Computed values

According to GFN1-xTB (tight binding), Ga4SbAs3 in #186 has a shear modulus (Hill average) of 27.23 GPa, a Young's modulus (Hill average) of 70.41 GPa, an elastic constant C11 of 95.63 GPa, an elastic constant C12 of 41.52 GPa, an elastic constant C13 of 29.72 GPa and an elastic constant C33 of 117.2 GPa.
At the PBEsol level, TiNi3SiGe in #187 shows a volume of 12 Å³ per atom.
According to r2SCAN, PdCu2Al3 in #123 (+1.6% biaxial strain in (001), no Poisson relaxation) has a mean distance to the nearest neighbour of 2.611 Å, a shortest distance from Al to its first shell of neighbours of 2.593 Å and a longest distance from Al to its first shell of neighbours of 3.099 Å.
At the v2-sregTM level, Ta9S8 in #1 shows a density of states within about 0.4 eV of the Fermi level of 0.407 states/eV per atom.